r²SCAN predicts that ordered In1.5Al0.5O3 (R-3, rhombohedral) (temperature: 300, carriers: electrons, doping: 19) has a μe (AMSET, 300 K, second-best axis) of 340 cm² V⁻¹ s⁻¹, a ratio of POP to total scattering rate for electrons in the pristine crystal at T = 300 K of 97 %, an intrinsic electron–polar-phonon scattering rate at 300 K of 19.7 per ps, an AMSET-calculated mobility at 300 K for an electron concentration of 10¹⁹ cm⁻³ of 181 cm² V⁻¹ s⁻¹, an electrical conductivity σ calculated with AMSET for 10¹⁹ cm⁻³ electron doping at 300 K of 290 S/cm and an AMSET power factor at 300 K and optimal electron doping along the most favourable axis of 3.8 μW/(cm K²).
r²SCAN predicts that Ba4HfO6 (R-3c, rhombohedral) (temperature: 300, carriers: electrons, doping: 19) has a μe (AMSET, 300 K, second-best axis) of 2 cm² V⁻¹ s⁻¹, a ratio of POP to total scattering rate for electrons in the pristine crystal at T = 300 K of 100 %, an intrinsic electron–polar-phonon scattering rate at 300 K of 214.9 per ps, an AMSET-calculated mobility at 300 K for an electron concentration of 10¹⁹ cm⁻³ of 3 cm² V⁻¹ s⁻¹, an electrical conductivity σ calculated with AMSET for 10¹⁹ cm⁻³ electron doping at 300 K of 5 S/cm and an AMSET power factor at 300 K and optimal electron doping along the most favourable axis of 10.4 μW/(cm K²).
r²SCAN gives ZrS2 (P-3m1) (temperature: 300, carriers: electrons, doping: 19) a μe (AMSET, 300 K, second-best axis) of 46 cm² V⁻¹ s⁻¹, a ratio of POP to total scattering rate for electrons in the pristine crystal at T = 300 K of 93 %, an intrinsic electron–polar-phonon scattering rate at 300 K of 68.3 per ps, an AMSET-calculated mobility at 300 K for an electron concentration of 10¹⁹ cm⁻³ of 42 cm² V⁻¹ s⁻¹, an electrical conductivity σ calculated with AMSET for 10¹⁹ cm⁻³ electron doping at 300 K of 68 S/cm and an AMSET power factor at 300 K and optimal electron doping along the most favourable axis of 39.3 μW/(cm K²).
r²SCAN predicts that zinc blende MgSe (temperature: 300, carriers: electrons, doping: 19) has a μe (AMSET, 300 K, second-best axis) of 198 cm² V⁻¹ s⁻¹, a ratio of POP to total scattering rate for electrons in the pristine crystal at T = 300 K of 90 %, an intrinsic electron–polar-phonon scattering rate at 300 K of 36.0 per ps, an AMSET-calculated mobility at 300 K for an electron concentration of 10¹⁹ cm⁻³ of 159 cm² V⁻¹ s⁻¹, an electrical conductivity σ calculated with AMSET for 10¹⁹ cm⁻³ electron doping at 300 K of 255 S/cm and an AMSET power factor at 300 K and optimal electron doping along the most favourable axis of 4.3 μW/(cm K²).
r²SCAN gives ZnAlAsSe (R3m, rhombohedral) (temperature: 300, carriers: electrons, doping: 19) a μe (AMSET, 300 K, second-best axis) of 612 cm² V⁻¹ s⁻¹, a ratio of POP to total scattering rate for electrons in the pristine crystal at T = 300 K of 97 %, an intrinsic electron–polar-phonon scattering rate at 300 K of 17.9 per ps, an AMSET-calculated mobility at 300 K for an electron concentration of 10¹⁹ cm⁻³ of 415 cm² V⁻¹ s⁻¹, an electrical conductivity σ calculated with AMSET for 10¹⁹ cm⁻³ electron doping at 300 K of 665 S/cm and an AMSET power factor at 300 K and optimal electron doping along the most favourable axis of 7.9 μW/(cm K²).
r²SCAN predicts that Sb3AsS6 (Pmc2_1, orthorhombic) (temperature: 300, carriers: electrons, doping: 19) has a μe (AMSET, 300 K, second-best axis) of 16 cm² V⁻¹ s⁻¹, a ratio of POP to total scattering rate for electrons in the pristine crystal at T = 300 K of 95 %, an intrinsic electron–polar-phonon scattering rate at 300 K of 112.4 per ps, an AMSET-calculated mobility at 300 K for an electron concentration of 10¹⁹ cm⁻³ of 53 cm² V⁻¹ s⁻¹, an electrical conductivity σ calculated with AMSET for 10¹⁹ cm⁻³ electron doping at 300 K of 85 S/cm and an AMSET power factor at 300 K and optimal electron doping along the most favourable axis of 13.7 μW/(cm K²).
r²SCAN predicts that orthorhombic Y2Mo3O12 (Pbcn, orthorhombic) (temperature: 300, carriers: electrons, doping: 19) has a μe (AMSET, 300 K, second-best axis) of 7 cm² V⁻¹ s⁻¹, a ratio of POP to total scattering rate for electrons in the pristine crystal at T = 300 K of 99 %, an intrinsic electron–polar-phonon scattering rate at 300 K of 176.8 per ps, an AMSET-calculated mobility at 300 K for an electron concentration of 10¹⁹ cm⁻³ of 6 cm² V⁻¹ s⁻¹, an electrical conductivity σ calculated with AMSET for 10¹⁹ cm⁻³ electron doping at 300 K of 10 S/cm and an AMSET power factor at 300 K and optimal electron doping along the most favourable axis of 7.9 μW/(cm K²).